Computed values

crystal & space group & system & method & remark & equilibrium activation energy of diffusion by V vacancies, from its most stable site (V-rich) [eV] & equilibrium activation energy of diffusion by V vacancies, from its most stable site (N-rich) [eV] \\
\hline
vanadium nitride & P-6m2 & Zr in solid solution, rich limits set by the pure elements or spontaneous vacancies, ignoring other compounds & optB86b-vdW on r2SCAN geometries & the same calculation in r2SCAN missed its lab check; this route is in doubt & 6.61 & 3.87 \\